Computed values

4H-silicon carbide in P6_3mc, Fe on the Si site (Fe_Si), at the h site of Si, total magnetic moment 3 μ_B for q = +1 and 4 μ_B for q = 0
functional: HISS
remark: the spin is unsure; such barriers missed their lab check, and real ones can be far lower
non-radiative hole-capture barrier by Marcus theory, starting from charge state 0: 0.03 eV

monoclinic ZrO2 in P21/c, Fe on Zr's site, net spin 5 μB at charge +1 and 4 μB at charge 0
functional: DD-r2SCAN
remark: the spin is unsure; a lower electronic state was found; other motions may carry the capture; from an extrapolated curve; such barriers missed their lab check, and real ones can be far lower
non-radiative electron-capture barrier by Marcus theory, starting from charge state +1: 2.36 eV

quartz (silicon dioxide) in P3_221, B interstitial defect (B_i), net spin moment: 1 μB for charge 0, 0 μB for charge -1, metastable defect configuration for charge 0
functional: hybrid DFT (HSE06)
remark: one charge is never the lowest (negative U); one vibration describes it poorly; such barriers missed their lab check, and real ones can be far lower
non-radiative hole-capture barrier by Marcus theory, starting from charge state -1: 0.97 eV

zinc-blende gallium(III) arsenide in F-43m, S–vacancy defect pair (S_As–Vac_As), μ_tot(q = +1) = 1 μB, μ_tot(q = 0) = 0 μB
functional: DD-r2SCAN
remark: one charge is never the lowest (negative U); other motions may carry the capture; one vibration describes it poorly; from an extrapolated curve; such barriers missed their lab check, and real ones can be far lower
non-radiative electron-capture barrier by Marcus theory, starting from charge state +1: 0.20 eV

diamond cubic silicon, Sb–Sb defect pair (Sb_Si–Sb_Si), μ_tot(q = +2) = 0 μB, μ_tot(q = +1) = 1 μB
functional: DFT (r2SCAN)
remark: the pair isn't bound at some charges; depends on the cell's size; such barriers missed their lab check, and real ones can be far lower
non-radiative electron-capture barrier by Marcus theory, starting from charge state +2: 1.26 eV

alpha-gallium(III) nitride, Al–vacancy defect pair (Al_Ga–Vac_Ga), μ_tot(q = 0) = 3 μB, μ_tot(q = -1) = 2 μB
functional: HISS
remark: the spin is unsure; such barriers missed their lab check, and real ones can be far lower
non-radiative electron-capture barrier by Marcus theory, starting from charge state 0: 0.83 eV
non-radiative hole-capture barrier by Marcus theory, starting from charge state -1: 0.44 eV

monoclinic hafnium dioxide in P2_1/c, Lu–vacancy defect pair (Lu_Hf–Vac_O), O site, CN = 3 (Hf), d_avg = 2.08 Å, M = 0 μB (q = +1), 1 μB (q = 0), metastable at q = 0
functional: DD-r2SCAN
remark: such barriers missed their lab check, and real ones can be far lower
non-radiative electron-capture barrier by Marcus theory, starting from charge state +1: 0.13 eV

HfZrO4 in Pc, C on O's site next to interstitial H, on the O site with 1 Hf + 2 Zr neighbours at a mean 2.11 Å, net spin 0 μB at charge +3 and 1 μB at charge +2, in a metastable form at charge +2
functional: DD-r2SCAN
remark: it has rearranged away from the named sites; one charge is never the lowest (negative U); the carrier changes its orbital on the way; such barriers missed their lab check, and real ones can be far lower
non-radiative electron-capture barrier by Marcus theory, starting from charge state +3: 0.02 eV

2H-WSe2 in P63/mmc, Ti on W's site, net spin 0 μB at charge 0 and 1 μB at charge -1
functional: HISS
remark: the spin is unsure; the carrier changes its orbital on the way; such barriers missed their lab check, and real ones can be far lower
non-radiative hole-capture barrier by Marcus theory, starting from charge state -1: 0.08 eV

wurtzite aluminum nitride, Ga–vacancy defect pair (Ga_Al–Vac_N), μ_tot(q = +1) = 0 μB, μ_tot(q = 0) = 1 μB
functional: HISS
remark: such barriers missed their lab check, and real ones can be far lower
non-radiative electron-capture barrier by Marcus theory, starting from charge state +1: 0.29 eV

bixbyite indium sesquioxide in Ia-3, Mg–vacancy defect pair (Mg_In–Vac_In), 6-fold O-coordinated In site (mean distance 2.18 Å) and 6-fold O-coordinated In site (mean distance 2.19 Å), total magnetic moment 0 μB for q = -2 and 1 μB for q = -3, metastable configuration for q = -2
functional: DD-r2SCAN
remark: one charge is never the lowest (negative U); a lower electronic state was found; the pair isn't bound at some charges; one vibration describes it poorly; the host also self-traps holes; from an extrapolated curve; such barriers missed their lab check, and real ones can be far lower
non-radiative hole-capture barrier by Marcus theory, starting from charge state -3: 0.08 eV

zincite (zinc(II) oxide), Mo on the Zn site (Mo_Zn), μ_tot(q = +4) = 0 μB, μ_tot(q = +3) = 1 μB
functional: DFT (r2SCAN)
remark: an unsure charge correction; one charge would lose its carrier to a band; such barriers missed their lab check, and real ones can be far lower
non-radiative electron-capture barrier by Marcus theory, starting from charge state +4: 0.11 eV
classical hole capture barrier at charge +3 from the configuration coordinate diagram: 0.38 eV
non-radiative hole-capture barrier by Marcus theory, starting from charge state +3: 0.37 eV

α-beryllia, O vacancy defect (Vac_O), μ_tot(q = 0) = 0 μB, μ_tot(q = -1) = 1 μB
functional: hybrid DFT (HSE06)
remark: one charge is never the lowest (negative U); the carrier changes its orbital on the way; such barriers missed their lab check, and real ones can be far lower
non-radiative electron-capture barrier by Marcus theory, starting from charge state 0: 0.04 eV

monoclinic gallia, Ca–vacancy defect pair (Ca_Ga–Vac_O), CN(Ga site) = 4 O at 1.84 Å on average, CN(O site) = 3 Ga at 1.91 Å on average, total moment 1 μ_B in the +2 charge state and 0 μ_B in the +1 charge state, using the metastable structure of the +1 charge state
functional: hybrid DFT (HSE06)
remark: the host also self-traps holes; from an extrapolated curve; such barriers missed their lab check, and real ones can be far lower
non-radiative hole-capture barrier by Marcus theory, starting from charge state +1: 0.11 eV

hexagonal La2O3 in P-3m1, interstitial O, net spin 0 μB at charge +2 and 1 μB at charge +1, in a metastable form at charge +1
functional: DD-r2SCAN
remark: one charge is never the lowest (negative U); one vibration describes it poorly; from an extrapolated curve; such barriers missed their lab check, and real ones can be far lower
non-radiative electron-capture barrier by Marcus theory, starting from charge state +2: 0.07 eV

diamond-cubic germanium, As-vacancy complex (As_Ge–Vac_Ge), μ_tot(q = -1) = 0 μB, μ_tot(q = -2) = 1 μB
functional: HISS
remark: the spin is unsure; other motions may carry the capture; such barriers missed their lab check, and real ones can be far lower
non-radiative hole-capture barrier by Marcus theory, starting from charge state -2: 0.48 eV